DFT results

amorphous InGaZnO$_{4}$ (a-InGaZnO$_{4}$), O atom (bonded to 1 In, 1 Ga and 2 Zn; 3.43 Å from the defect) at interstitial H (charge +1; as a hydroxyl; nearest metals Ga at 2.6 Å, In at 2.6 Å, Zn at 2.6 Å, Zn at 2.9 Å and Ga at 3.2 Å) / LAK on r²SCAN geometries (remark: such values missed their lab check; a learned potential made the glass; includes a lasting rearrangement of the glass) / quadrupole coupling C_Q of ¹⁷O: 3.05 MHz